Calculated properties

Crystal	System	Functional	Remark	Result
bare TiN(100) surface	MoO2Cl2 adsorbed on a full inhibitor layer of 1,2,4-triazole (bound by triazole → C2H2N3* + ½ H2; 5.6 per nm²), 1.78 nm² cell	transition-state theory on optB88-vdW//r2SCAN+rVV10	not checked against measurements; with estimated vibrations	Arrhenius activation energy of molecular desorption at 400 °C 0.92 eV; log10 of the first-order rate constant for molecular desorption in s⁻¹ at 250 °C 10.2; log10 of the first-order rate constant for molecular desorption in s⁻¹ at 400 °C 12.2
amorphous In-Ga-Zn-O (In:Ga:Zn = 2:1:1)	In atom (with a share of the trapped electrons; neighbours O at 2.14, 2.18, 2.18 and 2.35 Å; nearest metal In at 2.80 Å; 4.04 Å from the defect) at interstitial H (charge -1; as a hydroxyl; nearest metals In at 2.6 Å, In at 2.7 Å, Zn at 2.8 Å, Ga at 2.8 Å and Zn at 3.2 Å)	r2SCAN meta-GGA	such values missed their lab check, which had only other elements; a learned potential made the glass; it may ionize in a larger cell; metals trap two of the electrons, and in HSE06 such forms are almost never as stable as charge +1	QCC C_Q for In-115 -207 MHz; electric field gradient asymmetry parameter 0.76
amorphous In-Ga-Zn-O (In:Ga:Zn = 4:2:3)	H atom (of a hydroxyl; nearest O at 0.967 and 2.31 Å; its O has Zn at 1.97 Å (which has 4 O), In at 2.11 Å (5 O)) at interstitial H (charge +1; as a hydroxyl; nearest metals Zn at 2.5 Å, In at 2.6 Å, Ga at 2.6 Å, In at 3.3 Å and Ga at 3.4 Å)	LAK on r2SCAN geometries	such values missed their lab check, which had only other elements; a learned potential made the glass; includes a lasting rearrangement of the glass	²H quadrupole coupling constant C_Q 0.301 MHz; electric field gradient asymmetry parameter 0.03
amorphous-phase InGaZnO₄	In atom (bonded to 5 O; 3.52 Å from the defect) at an O vacancy holding one H (charge +1; as H on metal; the missing O was bonded to 1 In, 1 Ga and 1 Zn; nearest metals In at 1.9 Å, Ga at 2.3 Å, Zn at 2.4 Å, In at 2.8 Å and In at 3.4 Å)	HSE06 on r2SCAN geometries	such values missed their lab check, which had only other elements; a learned potential made the glass	QCC C_Q for In-115 -183 MHz
gaseous NbOF2	name: difluorooxoniobium	CCSD(T)//ωB97X-D3(BJ)	not checked against measurements	ionisation energy (vertical) 9.12 eV; adiabatic IE 8.82 eV; electron affinity at the fixed neutral geometry 1.51 eV; adiabatic electron affinity Eea 1.65 eV; E(neutral) − E(anion) at the anion's equilibrium geometry 1.69 eV
OH-terminated amorphous SiO₂ (4.1 OH nm⁻²)	tricarbonyl(trimethylenemethane)ruthenium adsorbed on a full inhibitor layer of (dimethylamino)trimethylsilane (bound by SiMe3(NMe2) + H* → SiC3H9* + C2H7N; 2.8 per nm²), 1.45 nm² cell, gas at 10 Pa	transition-state theory on r2SCAN+rVV10	not checked against measurements; one patch of a glass that a learned potential made; the slab has a lower form; with estimated vibrations	lg θeq for molecular adsorption at 250 °C, with no reactions considered -9.4
missing Ta atom in amorphous Ir₄₅Ta₅₅	mean over sites	PBEsol on r2SCAN geometries	not checked against measurements; a learned potential made the glass; only 2 sites gave a value; sites were chosen for an easy hop of the host's atom	ΔEf relative to bulk tantalum 2.24 eV
interstitial H at the coincidence interface of Si-terminated NiSi2(111) with Ti-terminated TiN(111)	one solute atom per 0.88 nm², matched at 7:12 surface cells, rotated by 10.9°, TiN strained by -2.8% and -2.8%	r2SCAN meta-GGA	this method missed its lab check; an idealized interface, with no sites tried inside the TiN; the conductor would break within itself first	change in ideal work of separation per segregant atom, Rice-Wang thermodynamic model, segregant on the TiN fracture surface (negative if embrittling) -0.97 eV; W_sep(segregated) − W_sep(clean) per unit area, solute on the TiN fracture surface -0.18 J m-2
gas-phase ion-pair formation e⁻ + TeMe2 → TeMe⁻ + CH3⁺ + e⁻	-	B2GP-PLYP-D3(BJ)//ωB97X-D3(BJ)	not checked against measurements	thermochemical threshold at 0 K 10.32 eV
Ru(chd) adsorbed on Ru(0001) precovered with 1.9 C6H6 per nm²	1.59 nm² cell, chd: 1,3-cyclohexadiene	rev-vdW-DF2	-	shortest adsorbate-surface Ru-Ru bond length 2.36 Å; longest Ru–C bond in the adsorbed species 2.23 Å; max. C-C bond length (adsorbate) 1.54 Å
gaseous Rh(acac)(NH2)2	acac: acetylacetonate	PW6B95-D3(BJ)//ωB97X-D3(BJ)	the singlet is spin-contaminated, so the true gap may be twice this	singlet–triplet gap (ES − ET) 17.6 kJ/mol
bare Ir(111)	surface Ir atom (bonded to 9 Ir, and to Al of the adsorbate; level with the adsorbate-free surface's top heavy atom) beside intact adsorbed AlCl3, coverage 0.98 per nm²	r2SCAN+rVV10	-	minimum Ir–Ir bond length 2.68 Å; length of the longest iridium–iridium bond 2.78 Å; r(Ir_surf–Al_ads) 2.43 Å